DFT results

At the HSE06 on r2SCAN geometries level, a Ga atom (bonded to 4 O; 3.65 Å from the defect) at an O vacancy (charge +2; the missing O was bonded to 1 In and 2 Ga; nearest metals In at 2.0 Å, Ga at 2.7 Å, Ga at 3.0 Å, Ga at 3.2 Å and Ga at 3.7 Å) in low-density amorphous InGaZnO₄ (4.75 g/cm³) (remark: such values missed their lab check; a learned potential made the glass; includes a lasting rearrangement of the glass) shows a quadrupole coupling C_Q of ⁷¹Ga of -18.4 MHz.